Simulation summary

With HSE06 hybrid DFT, we obtain for the complex formed by substitutional Bi and substitutional C in diamond cubic silicon (most favourable atomic arrangement for each defect charge) a trap level Et − Ev (+1/0) of 0.77 eV, a rate of change with pressure of ET − EV for the (+1/0) level of 8 meV/GPa and a d[EC − ε(+1/0)]/dP of -26 meV/GPa.
With DD-r2SCAN, we obtain for the complex formed by C replacing Si and Ge replacing Si in low quartz (silica) (total magnetic moment 1 μB for q = -1 and 0 μB for q = -2) (remark: one charge is never the lowest (negative U); the same atoms are lower as another defect) a trap level Et − Ev (-1/-2) of 8.30 eV and a trap depth Ec − Et (-1/-2) of 2.28 eV.
With DD-RSH-CAM, we obtain for Ag on Hf's site in HfO2 (P42/nmc) (remark: less sure for a partly filled d or f shell) a trap level Et − Ev (+1/-2) of 2.29 eV, a trap depth Ec − Et (+1/-2) of 5.06 eV, a trap level Et − Ev (-2/-3) of 2.76 eV, a trap depth Ec − Et (-2/-3) of 4.58 eV, a trap level Et − Ev (-3/-4) of 6.58 eV and a trap depth Ec − Et (-3/-4) of 0.77 eV.
Calculations on Ce replacing B in Al7BN8 (Cm, #8) (alloy with an ordered atomic arrangement) with HSE06 hybrid DFT (remark: less sure for a partly filled d or f shell; the host's gap may be too narrow; not checked against measurements) yield a trap level Et − Ev (+1/0) of 2.15 eV and a trap depth Ec − Et (+1/0) of 2.90 eV.
With HSE06 hybrid DFT, we obtain for an interstitial Ta atom in wurtzite gallium nitride (spin magnetic moments of 1 and 0 μB in charge states +2 and +1, respectively, metastable in charge state +1) (remark: the same atoms are lower as another defect) a trap level Et − Ev (+2/+1) of 3.15 eV and a trap depth Ec − Et (+2/+1) of 0.06 eV.
With HSE06 hybrid DFT, we obtain for the complex formed by W replacing In and interstitial O in InGaZnO4 (IGZO) (P2/m, #10) (cation-ordered structure, In site coordinated by 6 O, average distance 2.19 Å, total magnetic moment 1 μB for q = +2 and 0 μB for q = +1, metastable configuration for q = +2) (remark: one charge is never the lowest (negative U)) a trap level Et − Ev (+2/+1) of 0.51 eV and a trap depth Ec − Et (+2/+1) of 2.51 eV.
With r2SCAN+rVV10 with HSE06 band edges, we obtain for Nb replacing As in As2Se3 (arsenic triselenide) (C2/m, #12) (Wyckoff letter i, multiplicity 4, bonded to 6 Se, mean bond length 2.68 Å) (remark: less sure for a partly filled d or f shell; a charge may not be stable; this method missed its lab check) a trap level Et − Ev (-1/-2) of 0.87 eV and a trap depth Ec − Et (-1/-2) of 0.19 eV.
Calculations on C on B's site next to C on B's site in BN (F-43m) (in its lowest form at each charge) with DD-r2SCAN (remark: not checked against measurements) yield a trap level Et − Ev (+1/0) of 4.60 eV, a rate of change with pressure of ET − EV for the (+1/0) level of 16 meV/GPa and a d[EC − ε(+1/0)]/dP of -12 meV/GPa.
With r2SCAN meta-GGA, we obtain for an extra Co atom in amorphous TiSi2O6 (mean over cells' lowest sites) (remark: not checked against measurements; a learned potential made the glass) a trap level Et − Ev (+3/+2) of 0.13 eV.
With HSE06 hybrid DFT, we obtain for K replacing Cd in cubic cadmium sulfide (F-43m, #216) (remark: not checked against measurements) a trap level Et − Ev (+1/-1) of 0.49 eV and a trap depth Ec − Et (+1/-1) of 1.62 eV.
Calculations on N replacing Se in Ge4S3Se (P-1, #2) (alloy with an ordered atomic arrangement) with r2SCAN+rVV10 with HSE06 band edges + a polaron self-interaction correction (remark: may be too deep; this method missed its lab check) yield a trap level Et − Ev (0/-1) of 0.20 eV and a trap depth Ec − Et (0/-1) of 1.42 eV.
With r2SCAN with HSE06 band edges, we obtain for Ta replacing Al in luzonite-type AlAs4Ga3 (alloy with an ordered atomic arrangement) (remark: spin-orbit coupling matters here, and is left out; less sure for a partly filled d or f shell) a trap level Et − Ev (+2/+1) of 0.31 eV, a trap depth Ec − Et (+2/+1) of 1.36 eV, a trap level Et − Ev (+1/0) of 0.67 eV and a trap depth Ec − Et (+1/0) of 1.01 eV.
Calculations on interstitial Ta in BiSbTe3 (P2/m) (an ordered alloy) with r2SCAN+rVV10 with HSE06 band edges (remark: an unsure finite-size correction; a lower state may be missing; spin-orbit coupling matters here, and is left out; less sure for a partly filled d or f shell; a charge may not be stable; this method missed its lab check) yield a trap level Et − Ev (+5/+3) of 0.15 eV, a trap depth Ec − Et (+5/+3) of 0.45 eV, a trap level Et − Ev (+3/+2) of 0.35 eV, a trap depth Ec − Et (+3/+2) of 0.25 eV, a trap level Et − Ev (+2/+1) of 0.40 eV and a trap depth Ec − Et (+2/+1) of 0.20 eV.
Calculations on I on Te's site in rhombohedral Bi2Te3 (R-3m) (on the 3a site with 6 Bi neighbours at a mean 3.27 Å) with r2SCAN+rVV10 with HSE06 band edges + a hydrogenic model with r2SCAN's band mass (remark: spin-orbit coupling matters here, and is left out; this method missed its lab check) yield a trap level Et − Ev (+1/0) of 0.84 eV and a trap depth Ec − Et (+1/0) of 0.00 eV.
With G0W0 from r2SCAN + r2SCAN relaxation energies, we obtain for Pt replacing Be in wurtzite beryllium oxide (P6_3mc, #186) (remark: spin-orbit coupling matters here, and is left out; less sure for a partly filled d or f shell; an unsure finite-size correction; the host's gap may be too narrow; not converged with the cell's size; not checked against measurements) a trap level Et − Ev (-2/-4) of 9.26 eV.
Calculations on La on Al's site next to Y on Al's site in α-Al2O3 (R-3c) (in its lowest form at each charge) with DD-r2SCAN (remark: not checked against measurements) yield a trap level Et − Ev (+1/0) of 1.93 eV, a rate of change with pressure of ET − EV for the (+1/0) level of 3 meV/GPa and a d[EC − ε(+1/0)]/dP of 47 meV/GPa.
With DD-r2SCAN, we obtain for Cr replacing Ga in zinc-blende gallium antimonide (F-43m, #216) (most favourable atomic arrangement for each defect charge) (remark: not checked against measurements) a trap level Et − Ev (0/-1) of 0.30 eV, a rate of change with pressure of ET − EV for the (0/-1) level of 5 meV/GPa and a d[EC − ε(0/-1)]/dP of 139 meV/GPa.
Calculations on Ti replacing Zn in zinc-blende ZnS (F-43m, #216) (total magnetic moment 1 μB for q = +1 and 2 μB for q = 0) with r2SCAN meta-GGA (remark: this method missed its lab check) yield a trap level Et − Ev (+1/0) of 1.51 eV and a trap depth Ec − Et (+1/0) of 1.20 eV.
With DD-RSH-CAM, we obtain for an interstitial Ar atom in FeSi-type ruthenium monosilicide (P2_13, #198) (remark: an unsure finite-size correction; a lower state may be missing; spin-orbit coupling matters here, and is left out; the carriers may be the host's own; may be too deep; a less sure level; a level near a band edge may be too shallow; a charge may not be stable; this method missed its lab check) a trap level Et − Ev (+2/+1) of 0.12 eV, a trap depth Ec − Et (+2/+1) of 0.35 eV, a trap level Et − Ev (+1/0) of 0.18 eV and a trap depth Ec − Et (+1/0) of 0.29 eV.
Calculations on Fe on Ga's site next to Mg on Ga's site in β-Ga2O3 (C2/m) (in its lowest form at each charge) with r2SCAN meta-GGA (remark: not checked against measurements) yield a trap level Et − Ev (0/-1) of 1.01 eV, a rate of change with pressure of ET − EV for the (0/-1) level of 20 meV/GPa and a d[EC − ε(0/-1)]/dP of 25 meV/GPa.
Calculations on Al replacing Zn in MgSe8Zn7 (F-43m, #216) (ordered-alloy host, Wyckoff position 24g, coordinated by 4 Se atoms (mean bond length 2.46 Å)) with r2SCAN with HSE06 band edges + a hydrogenic model with r2SCAN's band mass (remark: the host's gap may be too narrow; this method missed its lab check) yield a trap level Et − Ev (+1/0) of 2.47 eV and a trap depth Ec − Et (+1/0) of 0.02 eV.
Calculations on Rh replacing Pb in Pb2ZrTiO6 (PZT 50/50) (R3m, #160) (site 3a, first coordination shell 9 × O, average site–O distance 2.77 Å) with DD-RSH-CAM (remark: less sure for a partly filled d or f shell) yield a trap level Et − Ev (0/-1) of 2.36 eV and a trap depth Ec − Et (0/-1) of 2.05 eV.
Calculations on Zn replacing Ti in cubic strontium titanate (Pm-3m, #221) with r2SCAN with HSE06 band edges (remark: the host's gap is unsure; the carriers probably lie mostly on the host's atoms) yield a trap level Et − Ev (0/-2) of 0.58 eV and a trap depth Ec − Et (0/-2) of 2.75 eV.
Calculations on an interstitial Ar atom in alpha-aluminum fluoride (R-3c, #167) with G0W0 from r2SCAN + r2SCAN relaxation energies (remark: a lower state may be missing; the carriers may be the host's own; a charge may not be stable; the host's gap may be too narrow; not converged with the cell's size; not checked against measurements) yield a trap level Et − Ev (+1/0) of 1.95 eV.
With G0W0 from r2SCAN + r2SCAN+rVV10 relaxation energies, we obtain for Pb on Mo's site in 2H-MoTe2 (P63/mmc) (remark: spin-orbit coupling matters here, and is left out; a charge may not be stable; not converged with the cell's size; not checked against measurements) a trap level Et − Ev (-1/-2) of 1.00 eV.
Calculations on an interstitial K atom in wurtzite indium nitride with r2SCAN with HSE06 band edges + a hydrogenic model with r2SCAN's band mass (remark: an unsure finite-size correction; a lower state may be missing; this method missed its lab check) yield a trap level Et − Ev (+1/0) of 0.67 eV and a trap depth Ec − Et (+1/0) of 0.01 eV.
With DD-r2SCAN, we obtain for the complex formed by substitutional As and substitutional Bi in diamond-cubic germanium (total magnetic moment 1 μB for q = +1 and 0 μB for q = 0) (remark: one charge is never the lowest (negative U); it has rearranged away from the named sites) a trap level Et − Ev (+1/0) of 0.19 eV and a trap depth Ec − Et (+1/0) of 0.52 eV.
With DD-r2SCAN, we obtain for As replacing O in m-zirconia (O site with Zr coordination number 3 and average bond distance 2.09 Å, supercell moment 1 μB for charge +6, 0 μB for charge +5, metastable atomic arrangement for charge +5) (remark: it has rearranged away from the named sites; one charge is never the lowest (negative U); an unsure charge correction) a trap level Et − Ev (+6/+5) of 1.46 eV and a trap depth Ec − Et (+6/+5) of 4.55 eV.
Calculations on Pt on Ga's site in Ga7AlAs8 (F-43m) (an ordered alloy, on the 4a site with 4 As neighbours at a mean 2.46 Å) with HSE06 hybrid DFT (remark: spin-orbit coupling matters here, and is left out; less sure for a partly filled d or f shell) yield a trap level Et − Ev (+1/0) of 0.32 eV, a trap depth Ec − Et (+1/0) of 1.16 eV, a trap level Et − Ev (0/-1) of 0.78 eV and a trap depth Ec − Et (0/-1) of 0.71 eV.
With HSE06 hybrid DFT, we obtain for C on N's site next to a vacancy of Al in wurtzite AlN (P63mc) (net spin 1 μB at charge +3 and 0 μB at charge +2) (remark: it has rearranged away from the named sites; the same atoms are lower as another defect; an unsure charge correction) a trap level Et − Ev (+3/+2) of 0.93 eV and a trap depth Ec − Et (+3/+2) of 4.66 eV.
Calculations on the complex formed by Al replacing Si and a missing C atom in 4H-silicon carbide (at the h site of C and the k site of Si, spin moment 1 μB in charge state 0 and 0 μB in charge state -1) with r2SCAN meta-GGA (remark: the spin is unsure; this method missed its lab check) yield a trap level Et − Ev (0/-1) of 2.09 eV and a trap depth Ec − Et (0/-1) of 0.51 eV.
Calculations on the complex formed by La replacing Hf and Ti replacing Hf in HfZrO4 (HZO) (Pc, #7) (ordered alloy, lowest-energy configuration for each charge state) with HSE06 hybrid DFT (remark: the pair may not be bound; its two charges lie on unlike sites or axes; not checked against measurements) yield a trap level Et − Ev (-2/-3) of 5.26 eV, a rate of change with pressure of ET − EV for the (-2/-3) level of 26 meV/GPa and a d[EC − ε(-2/-3)]/dP of -15 meV/GPa.